DFT results

* SnSb₂S₂Te₂, isolated sheet, +1% in-plane biaxial strain: revPBE (remark: doubtful: the gap is so narrow that the bands may be inverted) mean electron effective mass 0.26 m_e
* SnSiGeO6 (space group P1), -3% biaxial strain in the (001) plane: PBE mean electron effective mass 0.48 m_e
* In₂GaAlS₆ (space group #8), (010)-plane biaxial strain: +1%: PBEsol mean electron effective mass 0.47 m_e
* MgZn₆O₇ (space group #8), (001)-plane biaxial strain: +1.5%: PBE mean electron effective mass 0.16 m_e
* BiSeI (space group Pnma): PBEsol+D3 mean electron effective mass 0.24 m_e
* ordered Hf₀.₇₅Zr₀.₂₅O₂ (space group #25): GLLB-SC mean electron effective mass 1.19 m_e
* WMoSSe₃ (space group #156), (0001)-plane biaxial strain: -3%: vdW-DF-C09 mean electron effective mass 0.48 m_e
* PbZnS₂ (space group #166): RPBE (remark: doubtful: the gap is so narrow that the bands may be inverted) mean electron effective mass 0.21 m_e
* Rb₄HfSe₄ (space group #215): PBE mean electron effective mass 0.38 m_e
* CuPt-type In₀.₅Ga₀.₅P: GLLB-SC mean electron effective mass 0.12 m_e; vs lab value: In0.5Ga0.5P (partially ordered, R3m): electron mass = 0.08 m_e (film, from linear shift of interface free-electron to acceptor line in GaAs/In0.5Ga0.5P heterostructure, magneto-photoluminescence)
* Ga₄Al₄P₃As₅ (space group #6), uniaxial strain ε = +1.6% along [010]: PBEsol mean electron effective mass 0.15 m_e
* K2IBr (space group P4/mmm): PBE+D3 mean electron effective mass 0.32 m_e
* Cu₂HgCl₄ (space group #121): GFN1-xTB (tight binding) (remark: doubtful: it relaxed to a cell whose proportions differ from the given one's by over 8%) mean electron effective mass 0.39 m_e
* ZrPtS₄ (space group #10), (100)-plane biaxial strain: -1%: rev-vdW-DF2 mean electron effective mass 0.40 m_e
* In8Se7S (space group P3m1), +1.5% shear strain between [11-20] and [0001]: PBE+D3(BJ) mean electron effective mass 0.07 m_e
* h-BN (space group P63/mmc), +1.5% uniaxial strain along [0001]: non-SCC DFTB+LJ (tight binding) mean electron effective mass 0.59 m_e